Calculated properties

BaAu₃Si [I4mm, tetragonal] | r2SCAN+SOC | density of states within about 0.4 eV of the Fermi energy 0.397 states/eV per atom